Simulation summary

4H-SiC, Al atom occupying a C lattice site, in its lowest form at each charge by hybrid DFT (HSE06) (remark: the same atoms are lower as another defect; the spin is unsure; not checked against measurements) → transition level above valence band (+1/0) 1.44 eV, pressure coefficient of the transition level's height above the valence band (+1/0) 9 meV/GPa, pressure coefficient of the transition level's depth below the conduction band (+1/0) -7 meV/GPa
rhombohedral YOF (space group R-3m), P on F's site by G0W0 from r2SCAN + r2SCAN relaxation energies (remark: the host's gap may be too narrow; not converged with the cell's size; not checked against measurements) → transition level above valence band (+2/0) 3.97 eV
monoclinic HfO<sub>2</sub>, Ni atom occupying a Hf lattice site, net spin 2 μB at charge +2 and 1 μB at charge +1 by DFT (r2SCAN) (remark: the same atoms are lower as another defect; one charge would lose its carrier to a band; the host itself traps this carrier about as well; this method missed its lab check) → transition level above valence band (+2/+1) -0.23 eV, transition level below conduction band (+2/+1) 4.81 eV
N on O's site in amorphous In-Ga-Zn oxide (In:Ga:Zn = 2:1:3), at an O site originally bonded to Ga at 1.89 Å, In at 2.09 Å, In at 2.19 Å by DFT (r2SCAN) (remark: a learned potential made the glass; not checked against measurements, and a related check on crystals missed; one site in one model; may include the glass's own relaxation) → transition level above valence band (+1/-1) 0.84 eV
α-GeTe, Na atom occupying a Ge lattice site by r2SCAN+rVV10 with HSE06 band edges + a hydrogenic model with r2SCAN's band mass (remark: spin-orbit coupling matters here, and is left out; this method missed its lab check) → transition level above valence band (0/-1) 0.00 eV, transition level below conduction band (0/-1) 0.72 eV
zinc-blende GaAs (space group No. 216), vanadium atom occupying a Ga lattice site, net spin 2 μB at charge 0 and 3 μB at charge -1 by HISS (remark: this method missed its lab check) → transition level above valence band (0/-1) 1.14 eV, transition level below conduction band (0/-1) 0.58 eV
alpha-quartz SiO<sub>2</sub> (space group No. 154), Ge atom occupying a Si lattice site by G0W0 from r2SCAN + r2SCAN relaxation energies (remark: an unsure finite-size correction; the host's gap may be too narrow; not converged with the cell's size; not checked against measurements) → transition level above valence band (0/-2) 7.93 eV
cubic Y2O3 (space group Ia-3), Pd on Y's site, on the 8a site with 6 O neighbours at a mean 2.28 Å by r2SCAN with HSE06 band edges (remark: less sure for a partly filled d or f shell; a charge may not be stable; the host's gap may be too narrow) → transition level above valence band (-1/-2) 3.98 eV, transition level below conduction band (-1/-2) 1.67 eV, transition level above valence band (-2/-3) 4.08 eV, transition level below conduction band (-2/-3) 1.57 eV
alpha-As<sub>2</sub>Te<sub>3</sub>, Ge atom occupying an As lattice site, on the 4i site with 6 Te neighbours at a mean 2.87 Å by hybrid DFT (HSE06) (remark: spin-orbit coupling matters here, and is left out; may be too deep; a charge may not be stable; this method missed its lab check) → transition level above valence band (0/-1) 0.18 eV, transition level below conduction band (0/-1) 0.58 eV
alpha-Al<sub>2</sub>O<sub>3</sub>, Rh atom occupying an Al lattice site, net spin 1 μB at charge +1 and 0 μB at charge 0 by HISS (remark: this method missed its lab check) → transition level above valence band (+1/0) 1.96 eV, transition level below conduction band (+1/0) 7.49 eV
β-Si<sub>3</sub>N<sub>4</sub>, Cr in an interstitial position by r2SCAN with HSE06 band edges (remark: a lower state may be missing; less sure for a partly filled d or f shell; a charge may not be stable; an unsure finite-size correction; the carriers may be the host's own; the host's gap may be too narrow) → transition level above valence band (+3/+2) 0.06 eV, transition level below conduction band (+3/+2) 5.70 eV
ZnGaInO<sub>4</sub> (space group No. 10), Tc atom occupying a Ga lattice site, with its cations ordered, net spin 1 μB at charge +3 and 2 μB at charge +2 by DFT (r2SCAN) (remark: one charge would lose its carrier to a band; this method missed its lab check) → transition level above valence band (+3/+2) -0.25 eV, transition level below conduction band (+3/+2) 2.04 eV
an adatom of Si on free-standing monolayer 2H-MoS2 by r2SCAN+rVV10 (remark: such values missed their lab check) → transition level above valence band (+2/+1) 0.19 eV, transition level below conduction band (+2/+1) 1.58 eV, transition level relative to the vacuum level (+2/+1) -5.97 eV, transition level above valence band (+1/0) 0.93 eV, transition level below conduction band (+1/0) 0.84 eV, transition level relative to the vacuum level (+1/0) -5.23 eV
interstitial W inside the layer in free-standing monolayer WS2 (2H) under 4% biaxial tension by rev-vdW-DF2 (remark: such values missed their lab check) → transition level above valence band (+1/0) -0.14 eV, transition level below conduction band (+1/0) 1.14 eV, transition level relative to the vacuum level (+1/0) -5.88 eV
Ge-I, Ni on a lattice site, net spin 2 μB at charge 0 and 1 μB at charge -1 by DFT (r2SCAN) (remark: the spin is unsure; this method missed its lab check) → transition level above valence band (0/-1) 0.14 eV, transition level below conduction band (0/-1) 0.30 eV; vs experiment: Ge (Fd-3m): defect level above the valence band = 0.25 eV (single crystal, for Ni, acceptor, low concentration), defect level below the conduction band = 0.31 eV (for Ni, acceptor)
O_i in a-In-Ga-Zn-O (In:Ga:Zn = 10:1:1), at a site where it rests at charge 0 as a peroxide ion, with O bonded to In at 2.29 Å, In at 2.37 Å, and O bonded to Zn at 2.07 Å, In at 2.18 Å, In at 2.30 Å by hybrid DFT (HSE06) (remark: a learned potential made the glass; not checked against measurements, and a related check on crystals missed; one site in one model) → transition level above valence band (0/-2) 1.43 eV
α-Ga2O3 (space group R-3c), Si on O's site by DD-RSH-CAM (remark: the host's gap may be too wide) → transition level above valence band (+4/+2) 4.63 eV, transition level below conduction band (+4/+2) 1.27 eV
fluorite CaF<sub>2</sub>, S atom occupying a F lattice site by r2SCAN with HSE06 band edges (remark: an unsure finite-size correction; a charge may not be stable; the host's gap may be too narrow; this method missed its lab check) → transition level above valence band (+3/+2) 2.44 eV, transition level below conduction band (+3/+2) 7.01 eV
YAG (Al<sub>5</sub>Y<sub>3</sub>O<sub>12</sub>), Cu in an interstitial position by r2SCAN with HSE06 band edges (remark: a lower state may be missing; less sure for a partly filled d or f shell; the host's gap may be too narrow) → transition level above valence band (+2/+1) 2.00 eV, transition level below conduction band (+2/+1) 4.25 eV
bixbyite In<sub>2</sub>O<sub>3</sub>, Ru atom occupying an In lattice site, in its lowest form at each charge by hybrid DFT (HSE06) (remark: not checked against measurements) → transition level above valence band (+1/0) 2.47 eV, pressure coefficient of the transition level's height above the valence band (+1/0) 3 meV/GPa, pressure coefficient of the transition level's depth below the conduction band (+1/0) 34 meV/GPa
Si vacancy in freestanding monolayer WSi<sub>2</sub>N<sub>4</sub> by rev-vdW-DF2 (remark: an unsure charge correction; such values missed their lab check) → transition level above valence band (-1/-2) 0.88 eV, transition level below conduction band (-1/-2) 1.20 eV, transition level relative to the vacuum level (-1/-2) -4.47 eV
Ti_W in free-standing monolayer 2H-WSe<sub>2</sub> by r2SCAN+rVV10 (remark: such values missed their lab check) → transition level above valence band (-1/-2) 1.49 eV, transition level below conduction band (-1/-2) 0.22 eV, transition level relative to the vacuum level (-1/-2) -3.86 eV
wurtzite BeO (space group No. 186), Ta atom occupying a Be lattice site by DD-RSH-CAM (remark: spin-orbit coupling matters here, and is left out; less sure for a partly filled d or f shell; the host's gap may be too wide) → transition level above valence band (+3/+2) 4.57 eV, transition level below conduction band (+3/+2) 7.11 eV, transition level above valence band (+2/+1) 5.72 eV, transition level below conduction band (+2/+1) 5.95 eV, transition level above valence band (+1/0) 8.19 eV, transition level below conduction band (+1/0) 3.48 eV
diamond cubic Si, Re on a lattice site, net spin 1 μB at charge 0 and 0 μB at charge -1 by HISS (remark: this method missed its lab check) → transition level above valence band (0/-1) 0.76 eV, transition level below conduction band (0/-1) 0.66 eV; vs experiment: Si (Fd-3m): defect level below the conduction band = 0.07 eV (single crystal, for Re, acceptor, DLTS)
wurtzite GaN (space group No. 186), K atom occupying a Ga lattice site, net spin 0 μB at charge +2 and 1 μB at charge +1 by hybrid DFT (HSE06) (remark: the spin is unsure; may be a broken-symmetry spin state) → transition level above valence band (+2/+1) 0.30 eV, transition level below conduction band (+2/+1) 2.91 eV
polar orthorhombic ZrO<sub>2</sub>, Li atom occupying a Zr lattice site by r2SCAN with HSE06 band edges (remark: the host's gap may be too narrow; the carriers probably lie mostly on the host's atoms) → transition level above valence band (-1/-3) 1.61 eV, transition level below conduction band (-1/-3) 3.89 eV
wurtzite AlN (space group P63mc), B on Al's site next to C on N's site, in its lowest form at each charge by hybrid DFT (HSE06) (remark: not checked against measurements) → transition level above valence band (+2/0) 1.12 eV, pressure coefficient of the transition level's height above the valence band (+2/0) -18 meV/GPa, pressure coefficient of the transition level's depth below the conduction band (+2/0) 62 meV/GPa
wurtzite ZnO (space group No. 186), Br atom occupying an O lattice site by HSE06 + a hydrogenic model with r2SCAN's band mass (remark: the host's gap may be too narrow; this method missed its lab check) → transition level above valence band (+1/0) 2.51 eV, transition level below conduction band (+1/0) 0.03 eV
vanadium on Hf's site beside a vacancy of S in free-standing monolayer 1T-HfS2 by r2SCAN+rVV10 (remark: such values missed their lab check) → transition level above valence band (+2/+1) 0.18 eV, transition level below conduction band (+2/+1) 1.45 eV, transition level relative to the vacuum level (+2/+1) -6.53 eV, transition level above valence band (+1/0) 0.93 eV, transition level below conduction band (+1/0) 0.70 eV, transition level relative to the vacuum level (+1/0) -5.78 eV
hexagonal La<sub>2</sub>O<sub>3</sub>, Cr atom occupying a La lattice site by hybrid DFT (HSE06) (remark: less sure for a partly filled d or f shell; r2SCAN misplaces the host's 4f levels; the host's gap may be too narrow; this method missed its lab check) → transition level above valence band (+3/+2) 0.97 eV, transition level below conduction band (+3/+2) 4.31 eV, transition level above valence band (+2/+1) 1.31 eV, transition level below conduction band (+2/+1) 3.96 eV, transition level above valence band (-1/-3) 4.75 eV, transition level below conduction band (-1/-3) 0.52 eV
In4AsP3 (space group P-43m), interstitial C, an ordered alloy by G0W0 from r2SCAN + r2SCAN+rVV10 relaxation energies (remark: a charge may not be stable; a lower state may be missing; not converged with the cell's size; not checked against measurements) → transition level above valence band (+2/+1) 0.37 eV
adsorbed Al atom (Al_ad) on free-standing monolayer 1T-PtS<sub>2</sub> by rev-vdW-DF2 (remark: the same atoms are lower as another defect; such values missed their lab check) → transition level above valence band (+2/+1) -0.77 eV, transition level below conduction band (+2/+1) 2.53 eV, transition level relative to the vacuum level (+2/+1) -7.33 eV, transition level above valence band (+1/0) 1.02 eV, transition level below conduction band (+1/0) 0.74 eV, transition level relative to the vacuum level (+1/0) -5.54 eV